Simulation summary

r2SCAN predicts that monoclinic Ag₂Al₂Mg (C2/m) has a cell volume per atom of 17.4 Å^3/atom. r2SCAN predicts that tetragonal NbPdTa₂ (P4/mmm) has a mean density of states in a window of roughly ±0.2 eV centred on EF of 0.896 states/eV per atom and an average vF of 3.852 10⁵ m/s. HSE06 gives monoclinic AlS₄W (C2/m) (remark: without LO-TO splitting) an ω_max(Γ) of 478 cm-1. r²SCAN+rVV10 gives cubic AlNi₂Si (Fm-3m) a formation energy of -0.55 eV per atom.